With r2SCAN, we obtain for the ErSi/Si (110) contact an interface energy of 0.963 J/m². Calculations on I-42d CuInS2 (110) covered by Pnma CaTiO3 (001) with r2SCAN+rVV10 with HSE06 band edges yield a valence offset (film less substrate) of -2.53 eV and a conduction offset (film less substrate) of 0.211 eV. With r2SCAN+rVV10 with HSE06 band edges, we obtain for a C2/m TaSb2 (001)/F-43m CdS (110) stack (remark: this method failed a lab check: a barrier's change between two metals on one substrate) an electron barrier of -0.0481 eV and a hole barrier of 2.16 eV. With r2SCAN+rVV10, we obtain for Fm-3m NdSb (100)/Fm-3m KCl (100) a shortest distance across of 3.14 Å and an interface dipole of 2.00 eV. Calculations on Fd-3m ZnAl2O4 (110) covered by Pnma SrHfO3 (001) with r2SCAN+rVV10 with HSE06 band edges yield a valence offset (film less substrate) of -0.147 eV and a conduction offset (film less substrate) of -0.444 eV. Calculations on TaW3C4 (P-6m2) with r2SCAN yield a shear modulus of 248 GPa and a Young's modulus of 611 GPa. With r2SCAN+rVV10, we obtain for Fm-3m CaF2 (110)/Fm-3m KF (100), coincidence cell 2 a work of separation of 0.431 J/m², a shortest distance across of 2.28 Å and an interface dipole of 0.477 eV. Calculations on monolayer SnO on TaS2 with r2SCAN+rVV10 with HSE06 band edges (remark: this method failed a lab check: a barrier's change between two contacts, against spectra) yield an electron barrier of 3.27 eV and a hole barrier of 0.719 eV. Calculations on HfB2 on GaP(110) with r2SCAN yield an interface energy of 1.67 J/m². With r2SCAN, we obtain for Nb2IrB2 (Cmmm) (partner: Cu(001)) a work of adhesion to Cu(001) by r2SCAN of 3.05 J/m², a wetting ratio with Cu(001) by r2SCAN of 0.87 and an energy of the interface with Cu(001) by r2SCAN of 1.26 J/m². Calculations on Fm-3m Ag (100)/Fm-3m NaCl (100) with r2SCAN+rVV10 yield a shortest distance across of 2.88 Å and an interface dipole of 0.990 eV. Calculations on I4/mcm Cr5B3 (112)/P63/mmc Li3As (10-10), coincidence cell 2 with r2SCAN+rVV10 yield a shortest distance across of 2.17 Å and an interface dipole of 1.66 eV.